{"formula": "5-atom Mn cluster on the bare InP(110) surface", "case": "lowest flat-lying form", "xc": "r2SCAN+rVV10", "remark": "the flat form isn't level", "r_min(Mn-Mn) within the cluster [Å]": 2.72, "shortest bond length to surface P [Å]": 2.40, "cluster net charge from Bader analysis [e]": 3.01, "net Hirshfeld spin moment of the cluster [μB]": 4.1, "cluster–substrate binding energy excluding the relaxation of the detached cluster (positive = bound) [eV]": 10.45}
{"formula": "Mn_3 on O-terminated TiN(111), O filling every site of the next N layer", "case": "lowest heaped or upright form", "xc": "r2SCAN+rVV10", "remark": "an idealized termination", "r_min(Mn-Mn) within the cluster [Å]": 2.64, "shortest bond length to surface O [Å]": 2.03, "cluster net charge from Bader analysis [e]": 2.17, "net Hirshfeld spin moment of the cluster [μB]": 5.1, "cluster–substrate binding energy excluding the relaxation of the detached cluster (positive = bound) [eV]": 5.54}
{"formula": "Mn6/Pt(111)", "case": "lowest flat-lying form", "xc": "r2SCAN+rVV10", "r_min(Mn-Mn) within the cluster [Å]": 2.84, "shortest bond length to surface Pt [Å]": 2.49, "cluster net charge from Bader analysis [e]": 3.79, "net Hirshfeld spin moment of the cluster [μB]": 0.2, "cluster–substrate binding energy excluding the relaxation of the detached cluster (positive = bound) [eV]": 19.19}
{"formula": "Mn6/Mo(110)", "case": "lowest flat-lying form", "xc": "r2SCAN+rVV10", "r_min(Mn-Mn) within the cluster [Å]": 2.74, "shortest bond length to surface Mo [Å]": 2.57, "cluster net charge from Bader analysis [e]": 0.84, "net Hirshfeld spin moment of the cluster [μB]": 0.0, "cluster–substrate binding energy excluding the relaxation of the detached cluster (positive = bound) [eV]": 15.78}